Calculated properties

DD-r2SCANH with spin-orbit coupling predicts that Ba₃ZnB₅O₁₀(PO₄) (space group Pmn2₁) has a DD-r²SCANH Eg(min. direct) − Eg(fundamental) of 0.04 eV. DD-r2SCANH with spin-orbit coupling gives RbCu₂I₃ (space group Pnma) a DD-r²SCANH Eg(min. direct) − Eg(fundamental) of 0.00 eV. DD-r2SCANH predicts that Li2BeSiO4 (space group Pc) has a DD-r²SCANH Eg(min. direct) − Eg(fundamental) of 0.30 eV. DD-r2SCANH with spin-orbit coupling predicts that Ag₂InGaO₄ (space group C2/m) has a DD-r²SCANH Eg(min. direct) − Eg(fundamental) of 0.46 eV. DD-r2SCANH with spin-orbit coupling predicts that Zn₃Mo₂O₉ (space group P2₁/m) has a DD-r²SCANH Eg(min. direct) − Eg(fundamental) of 0.07 eV. DD-r2SCANH with spin-orbit coupling predicts that AlSiTe (space group R3̄m) has a DD-r²SCANH Eg(min. direct) − Eg(fundamental) of 0.31 eV. DD-r2SCANH with spin-orbit coupling predicts that Sr₃MgSi₂O₈ (space group C2/c) has a DD-r²SCANH Eg(min. direct) − Eg(fundamental) of 0.00 eV. DD-r2SCANH with spin-orbit coupling gives MgZn3S4 (space group P-43m) a DD-r²SCANH Eg(min. direct) − Eg(fundamental) of 0.00 eV. DD-r2SCANH with spin-orbit coupling gives CdAlAsSe (space group R3m) a DD-r²SCANH Eg(min. direct) − Eg(fundamental) of 0.00 eV. DD-r2SCANH with spin-orbit coupling predicts that Li₂PbGeS₄ (space group I4̄2m) has a DD-r²SCANH Eg(min. direct) − Eg(fundamental) of 0.06 eV. DD-r2SCANH with spin-orbit coupling predicts that RbScO₂ (space group P6₃/mmc) has a DD-r²SCANH Eg(min. direct) − Eg(fundamental) of 0.49 eV. DD-r2SCANH with spin-orbit coupling predicts that Lu(ClO₄)₃·3H₂O (space group P1̄) has a DD-r²SCANH Eg(min. direct) − Eg(fundamental) of 0.03 eV. DD-r2SCANH with spin-orbit coupling gives stannite-type Ag₂ZnGeS₄ a DD-r²SCANH Eg(min. direct) − Eg(fundamental) of 0.00 eV. DD-r2SCANH with spin-orbit coupling gives Rb₃TaSe₄ (space group Pnma) a DD-r²SCANH Eg(min. direct) − Eg(fundamental) of 0.00 eV. DD-r2SCANH with spin-orbit coupling predicts that AgGaTeSe (space group I2₁2₁2₁) has a DD-r²SCANH Eg(min. direct) − Eg(fundamental) of 0.00 eV. DD-r2SCANH with spin-orbit coupling gives In₃VO₇ (space group Cmcm) a DD-r²SCANH Eg(min. direct) − Eg(fundamental) of 0.13 eV.